Calculated properties

Calculations on triclinic C$_4$H$_5$N$_3$O$_5$ (P-1) with HLE16 yield a computed E$_g$ (direct) of 2.663 eV.
With r2SCAN50, we obtain for rhombohedral PtS$_6$Se$_2$Zr$_3$ (R-3m) (uniaxial strain ∥ [0001]: +0.8%) a computed E$_g$ (direct) of 3.498 eV.
Calculations on monoclinic SnTe$_2$ (P2$_1$/c) with LDA yield a computed E$_g$ (direct) of 0.598 eV.
With SCAN, we obtain for rhombohedral PoSe$_2$ (R-3m) (uniaxial strain ∥ [1-100]: +3%) a computed E$_g$ (direct) of 0.305 eV.
Calculations on trigonal Cs$_2$ScSe$_4$Y (P-3m1) (biaxially strained by +3.6% in the (11-20) plane) with HSE06 yield a computed E$_g$ (direct) of 2.823 eV, a ΔE vs. the undeformed cell of 18.70 meV per atom and an average in-plane normal stress (+ tensile, − compressive) of 2.617 GPa.
With HSE06, we obtain for cubic AsNa$_3$S$_4$ (I-43m) a computed E$_g$ (direct) of 2.800 eV and a harmonic average of the effective mass of holes over crystal directions of 0.976 mₑ.
Calculations on trigonal Be$_5$Hg$_3$S$_7$Se (P3m1) (biaxially strained by +1.6% in the (10-10) plane) with CAM-B3LYP yield a computed E$_g$ (direct) of 3.890 eV.
Calculations on monoclinic S (C2/c) (biaxially strained by +1.5% in the (100) plane) with HSE06+D3 yield a computed E$_g$ (direct) of 3.417 eV, a harmonic average of the effective mass of holes over crystal directions of 2.095 mₑ, a ΔE vs. the undeformed cell of 0.133 meV per atom and an average in-plane normal stress (+ tensile, − compressive) of 0.076 GPa.
With HSE06, we obtain for CaSn2S3 (P-3m1) (at 4.5 GPa) a computed E$_g$ (direct) of 0.681 eV and a median of the energy distribution of optical transitions of 4.181 eV.
With HSE06+D3(BJ), we obtain for monoclinic BiP$_2$SbTe$_6$ (Cm) (biaxially strained by -4.5% in the (100) plane) (remark: doubtful) a computed E$_g$ (direct) of 0.478 eV.
With HSE06, we obtain for Sr3Ga3Si2SbO14 (P321) a computed E$_g$ (direct) of 5.578 eV and a median of the energy distribution of optical transitions of 12.61 eV.
Calculations on monoclinic IrSbSe (P2$_1$/c) (in the IrSbTe lattice) with HSE06 yield a computed E$_g$ (direct) of 1.197 eV.
Calculations on trigonal Cd$_2$Mg$_6$S$_5$Te$_3$ (P3m1) (biaxially strained by +0.5% in the (0001) plane) with r2SCAN+rVV10 yield a computed E$_g$ (direct) of 0.980 eV.
With HSE06, we obtain for triclinic O$_4$WZn (P-1) a computed E$_g$ (direct) of 4.352 eV.
Calculations on trigonal LaMoO$_6$Sb (P312) with PBE0 yield a computed E$_g$ (direct) of 2.468 eV.
With HSE06+D3(BJ), we obtain for rhombohedral AsCaIZn (R-3m) a computed E$_g$ (direct) of 1.545 eV and a harmonic average of the effective mass of holes over crystal directions of 0.315 mₑ.
With B3PW91, we obtain for monoclinic Cl$_4$H$_2$Si$_2$ (P2$_1$/c) a computed E$_g$ (direct) of 6.216 eV.
Calculations on a free-standing 2D crystal of SSb$_4$SeTe$_4$ (uniaxially strained by -2% along a shortest lattice vector) with HSE06@PBE yield a computed E$_g$ (direct) of 1.203 eV.
Calculations on FeC6Ge2N6 (P-3) with GLLB-SC (remark: doubtful: the cell's symmetry or starting geometry may have kept it from a lower structure) yield a computed E$_g$ (direct) of 5.985 eV.
With TASK, we obtain for rhombohedral As$_3$B$_5$PSb (R3m) (biaxially strained by -1% in the (0001) plane) a computed E$_g$ (direct) of 1.947 eV.
With r2SCAN, we obtain for orthorhombic Pb$_4$SSe$_2$Te (F222) (biaxially strained by +1.5% in the (110) plane) a computed E$_g$ (direct) of 0.455 eV.
Calculations on Sr5Se4Te (I4/m) with revPBE0 yield a computed E$_g$ (direct) of 4.027 eV.
With HSE06, we obtain for orthorhombic O$_3$PbZr (Amm2) (uniaxial strain ∥ [001]: -0.75%) a computed E$_g$ (direct) of 3.985 eV, a harmonic average of the effective mass of holes over crystal directions of 0.564 mₑ, a ΔE vs. the undeformed cell of 0.373 meV per atom and a uniaxial tensile stress (negative in compression) of -1.102 GPa.
Calculations on cubic antiperovskite Ca$_3$OSn with r2SCAN+rVV10 (remark: doubtful: the gap is so narrow that the bands may be crossed or inverted) yield a computed E$_g$ (direct) of 0.116 eV.